{"compound": "Hf1 Mo4 O16 Zr1", "space_group": "No. 6", "system": "+1.6% equibiaxial strain in (001)", "method": "HSE06", "calculated band gap [eV]": 4.70}
{"compound": "Al3 As3 Bi2 In2", "space_group": "No. 44", "system": "with the lattice vectors of In2Al3As3Sb2", "method": "PBEsol", "calculated band gap [eV]": 0.00}
{"compound": "Pt1 S2", "space_group": "No. 186", "method": "HSE06", "calculated band gap [eV]": 1.55, "measured": "Pt1 S2 (P-3m1): band gap 0.95 eV (layer-type structure)"}
{"compound": "Ta6NiAl", "space_group": "Pm-3", "method": "r2SCAN", "calculated band gap [eV]": 0.00}
{"compound": "SnPt2SeS2", "space_group": "C2/m", "method": "HSE06", "remark": "doubtful", "calculated band gap [eV]": 0.46}
{"compound": "Au1 Lu2 O6 Sc1", "space_group": "No. 2", "method": "HSE06", "calculated band gap [eV]": 3.47}
{"compound": "Ge4 Hf1 V6 Zr1", "space_group": "No. 38", "system": "-2.4% equibiaxial strain in (001)", "method": "HISS", "calculated band gap [eV]": 0.00}
{"compound": "Si2 Sr3 Zn4", "space_group": "No. 12", "method": "SG4", "calculated band gap [eV]": 0.00}
{"compound": "As1 K1 Zn1", "space_group": "No. 194", "method": "r2SCANh", "calculated band gap [eV]": 1.22}
{"compound": "Nb1 Re2 S4 Se2", "space_group": "No. 156", "method": "PBEsol+DMFT", "calculated band gap [eV]": 0.00}
{"compound": "Cd1 Ge1 Li2 Se2 Te2", "space_group": "No. 5", "method": "HSE06", "calculated band gap [eV]": 2.03}
{"compound": "Ag1 Ga1 Mg2 S3 Se1", "space_group": "No. 8", "method": "evGW@r2SCAN", "calculated band gap [eV]": 3.78}
{"compound": "Br1 Cu2 Ga4 I1 S6", "space_group": "No. 1", "system": "at 6 GPa", "method": "MN15", "calculated band gap [eV]": 4.30}
{"compound": "L12 PdCu3", "space_group": "No. 221", "system": "uniaxially strained by -2% along [111]", "method": "MS2", "calculated band gap [eV]": 0.00, "measured": "unstrained PdCu3 (Fm-3m): band gap 0 eV (a metal, no gap)"}
{"compound": "B4 Mo3", "space_group": "No. 71", "method": "r2SCAN-L", "calculated band gap [eV]": 0.00}
{"compound": "Ni2Ag2Sn3", "space_group": "Amm2", "method": "PBEsol", "calculated band gap [eV]": 0.00}